Simulation summary

GFN1-xTB (tight binding) gives ordered In0.5Ga0.5N in P3m1 a lowest optical phonon frequency at Γ (imaginary shown as negative) of 78.71 cm⁻¹. PBE+D3(BJ) predicts that Al2PBr in R3m has a lowest optical phonon frequency at Γ (imaginary shown as negative) of 49.31 cm⁻¹. WC predicts that Ni5CoFeMn in Pmm2 (+3.6% biaxial strain in the (001) plane) has an average DOS within approximately ±0.2 eV of the Fermi level of 0.780 states/eV per atom, a spin polarization near the Fermi level of -25.75 % and a max. atomic spin moment ms of 3.087 μ_B. MACE-MPA-0 (machine-learned potential) predicts that Al8RhNiIr2 in C222 has a lowest optical phonon frequency at Γ (imaginary shown as negative) of 54.30 cm⁻¹. PET-MAD-S 1.6 (machine-learned potential) gives GeSnSSe in R3m (at 2 GPa) an atomic volume of 23.4 A^3/atom. DFT (PBE) gives In5P4Sb in Imm2 an E_f of -0.19 eV per atom. DFT (PBEsol) gives Ga4N3P in P3m1 a crystal density of 5.500 g cm⁻³, an average nearest-neighbor distance of 1.995 Å, a length of lattice vector a of 3.327 Å, a cell length c of 11.09 Å and a Ga-site bond distance averaged over the first neighbor shell of 1.994 Å. PET-MAD-S 1.6 (machine-learned potential) predicts that In5Sb4As in Imm2 has an E_f of -0.26 eV per atom. rSCAN gives AgCuO in Cmme (+1.2% uniaxial strain along [001]) a calculated minimum direct band gap of 0.501 eV. DFT (PBEsol) predicts that LiSbOTe in R3m has a directional harmonic mean hole mass ⟨1/mh*⟩⁻¹ of 0.241 m0. PET-MAD-S 1.6 (machine-learned potential) gives ordered PbS0.5Te0.5 in P4/mmm a total energy with respect to the P3m1 structure of 10.42 meV per atom. DFT (PBE) predicts that RuNbO4 in Cmmm has an average DOS within approximately ±0.2 eV of the Fermi level of 0.569 states/eV per atom, a spin polarization near the Fermi level of -44.61 % and a max. atomic spin moment ms of 0.796 μ_B. PBE+U predicts that Cu3Co3FeO8 in R-3m has a magnetic moment of 0.80 Bohr magnetons per atom. PBE+D3(BJ) gives InAl3P2As2 in Pm (+2.4% biaxial strain in the (001) plane, other dimensions held) a calculated minimum direct band gap of 1.206 eV. DFT (PBEsol) predicts that TaSbSe5 in Cmcm has an average DOS within approximately ±0.4 eV of the Fermi level of 0.365 states/eV per atom. GFN1-xTB (tight binding) predicts that WMo3S4Se4 in P3m1 (-1.2% biaxial strain in the (0001) plane) (remark: doubtful: it relaxed to a cell whose proportions differ from the given one's by over 8%) has a calculated VBM–CBM gap of 0.81 eV.